Simulation summary

formula	symmetry	theory	highest zone-centre vibration of the computed cell [cm⁻¹]
tetragonal CuSe2Tl	I-42d, #122	r2SCAN	191.2